{"formula": "ScZrNi2Sn2", "sg": "R3m", "case": "(0001) surface, no spin", "xc": "DFT-r2SCAN", "surface energy [J/m²]": 1.5}